First-principles data

PBEsol run on Fr₂PdH₆ (space group No. 225), neutral hydrogen self-interstitial (Hᵢ), 36-atom cell, chemical potentials of the pure elements finished: defect formation energy = 2.17 eV
r2SCAN run on Sc₄SnSe₂S (space group No. 74) finished: energy of formation = -1.58 eV per atom
r2SCAN run on NbWMo₆ (space group No. 123), neutral vacancy on the tungsten sublattice (V_W), 32-atom supercell finished: mean outward shift of the defect site's first shell of neighbours = -0.023 Å, largest shift of a host atom = 0.032 Å
HSE06 run on BaEu₃Ti₄O₁₀ (space group No. 139) finished: theoretical band gap = 0.00 eV
r2SCAN+SOC run on Au₆Ag₂Zn₃ (space group No. 12), (100) surface, film thickness 9.2 Å (remark: doubtful: it includes the strain energy of another functional's geometry) finished: surface energy = 1.07 J/m²
r2SCAN+D3(BJ) run on Lu₄SiCCl₄ (space group No. 10) finished: energy of formation = -1.77 eV per atom
r2SCAN+rVV10 run on TiNb₂Al₉ (space group No. 69), substitutional zinc on the aluminum site (Zn_Al) (site 4 of 4), substituted fraction x = 1/27 finished: density of states within about 0.4 eV of the Fermi level = 0.295 states/eV per atom
r2SCAN+SOC run on Rh₂Cu₂Zn₃ (space group No. 166), (0001) surface, film thickness 18.1 Å finished: surface energy = 1.54 J/m²